r²SCAN predicts that an indium-for-silver substitution (3-fold site) in Ag5Pb2O6 [P-31m, #162] (1 in 10) has an energy of substitution of -1.5 eV.
HSE06@PBE predicts that the (010) surface plane of Cd3SSeTe [Imm2, #44] (11.1 Å film) has a theoretical electronic band gap of 1.7 eV.
PET-MAD-S 1.6 (machine-learned potential) predicts that the (10-10) surface plane of C14 HfAl2 [P6_3/mmc, #194] (9.0 Å film) has a surface formation energy of 1.9 J/m^2.
RPBE+D3+SOC gives InGaAlP3 [P3m1, #156] a hole effective mass m_h* harmonically averaged over directions of 0.260 m0.
PBEsol+D3(BJ) gives a neutral oxygen-site vacancy (site 2 of 2) in lead metastannate (PbSnO3) [Cmcm, #63] (30-atom cell, from the pure elements) (remark: doubtful: it includes the strain energy of another functional's geometry) a formation energy of 3.8 eV.
GGA-PBEsol predicts that an aluminum-for-silicon substitution in GeSi2O6 [C2, #5] (12.5% Al) has a net spin magnetisation per cell of 1 μB and a maximum spin magnetic moment on a single atom of 0.153 μB.
rSCAN predicts that Sb3AsO6 [P2_1, #4] (remark: doubtful: it includes the strain energy of another functional's geometry) has an As2O3–Sb2O3 mixing energy (P21/c endmembers as reference) of -0.303 meV/atom.
PET-OMAD-S (machine-learned potential) gives a neutral germanium-on-gallium antisite in CaGaGe [P6_3/mmc, #194] (36-atom cell, from the pure elements) a formation energy of 0.4 eV.